| formula | symmetry | theory | remark | mixing enthalpy with respect to P-4m2 B2AsSb and P-4m2 B2PSb [meV/atom] |
|---|---|---|---|---|
| B4AsPSb2 | P-42m, no. 111 | LDA | doubtful: it includes the strain energy of another functional's geometry | 1.095 |